First-principles data

When CsBr₃ (Pnma) is calculated with r²SCAN, the electron DOS mass is 12.63 m_e, the hole density-of-states effective mass is 6.76 m_e, the smallest splitting between the lowest and next conduction bands near the conduction band minimum is 0.00 eV, the m*e along the lightest axis is 8.13 m_e, the electron effective mass in the heaviest direction is 40.56 m_e and the energy separation between the CBM and the opposite-spin conduction band edge is 0.00 eV.
When ordered Mg₀.₅Cd₀.₅O (R3̄m) is calculated with r2SCAN, without spin-orbit coupling, at 300 K, the electron DOS mass is 0.26 m_e and the hole density-of-states effective mass is 10.63 m_e.
We ran r²SCAN on Bi₄MgO₉ (P2/c) and found that its electron DOS mass is 0.97 m_e, its hole density-of-states effective mass is 2.77 m_e, its smallest splitting between the lowest and next conduction bands near the conduction band minimum is 0.74 eV, its m*e along the lightest axis is 0.76 m_e, its electron effective mass in the heaviest direction is 1.31 m_e and its energy separation between the CBM and the opposite-spin conduction band edge is 0.00 eV.
We ran r²SCAN on NaSCN (Pnma) and found that its electron DOS mass is 3.21 m_e, its hole density-of-states effective mass is 4.28 m_e, its smallest splitting between the lowest and next conduction bands near the conduction band minimum is 0.00 eV, its m*e along the lightest axis is 0.71 m_e, its electron effective mass in the heaviest direction is 6.29 m_e and its energy separation between the CBM and the opposite-spin conduction band edge is 0.00 eV.
When orthorhombic YAlO₃ is calculated with r²SCAN, the electron DOS mass is 3.47 m_e, the hole density-of-states effective mass is 3.18 m_e, the smallest splitting between the lowest and next conduction bands near the conduction band minimum is 0.10 eV, the m*e along the lightest axis is 1.14 m_e, the electron effective mass in the heaviest direction is 4.35 m_e and the energy separation between the CBM and the opposite-spin conduction band edge is 0.00 eV.
We ran r2SCAN+rVV10 on ZrSnF₆ (P2/c) and found that its electron DOS mass is 2.21 m_e, its hole density-of-states effective mass is 1.65 m_e, its smallest splitting between the lowest and next conduction bands near the conduction band minimum is 0.19 eV, its m*e along the lightest axis is 0.68 m_e, its electron effective mass in the heaviest direction is 11.42 m_e and its energy separation between the CBM and the opposite-spin conduction band edge is 0.00 eV.
We ran r2SCAN+rVV10 on Cs3Na2I5 (Immm) and found that its electron DOS mass is 0.33 m_e, its hole density-of-states effective mass is 4.45 m_e, its smallest splitting between the lowest and next conduction bands near the conduction band minimum is 0.34 eV, its m*e along the lightest axis is 0.32 m_e, its electron effective mass in the heaviest direction is 0.36 m_e and its energy separation between the CBM and the opposite-spin conduction band edge is 0.00 eV.
When BaZnCl₄ (Pnna) is calculated with a calculation of effective masses (r2SCAN on HSE06's structure, without spin-orbit coupling), the electron DOS mass is 0.52 m_e, the hole density-of-states effective mass is 5.35 m_e, the average effective mass of holes is 5.61 m_e, the smallest splitting between the lowest and next conduction bands near the conduction band minimum is 0.55 eV, the m*e along the lightest axis is 0.46 m_e and the electron effective mass in the heaviest direction is 0.62 m_e.
When MgTe (F4̄3m) is calculated with a calculation of effective masses (r2SCAN on HSE06's structure, without spin-orbit coupling), the electron DOS mass is 0.20 m_e, the hole density-of-states effective mass is 3.51 m_e, the average effective mass of holes is 0.98 m_e, the smallest splitting between the lowest and next conduction bands near the conduction band minimum is 2.74 eV, the m*e along the lightest axis is 0.21 m_e and the electron effective mass in the heaviest direction is 0.21 m_e.
When SiTe2 (I-42d) is calculated with a calculation of effective masses (r2SCAN on HSE06+D3's structure, without spin-orbit coupling), the electron DOS mass is 0.63 m_e, the hole density-of-states effective mass is 0.46 m_e, the average effective mass of holes is 0.48 m_e, the smallest splitting between the lowest and next conduction bands near the conduction band minimum is 0.00 eV, the m*e along the lightest axis is 0.38 m_e and the electron effective mass in the heaviest direction is 0.45 m_e.
We ran a calculation of effective masses (r2SCAN on HSE06's structure, without spin-orbit coupling) on Bi₆ZrO₁₂ (P1) and found that its electron DOS mass is 2.78 m_e, its hole density-of-states effective mass is 3.05 m_e, its average effective mass of holes is 2.10 m_e, its smallest splitting between the lowest and next conduction bands near the conduction band minimum is 1.40 eV, its m*e along the lightest axis is 1.20 m_e and its electron effective mass in the heaviest direction is 3.51 m_e.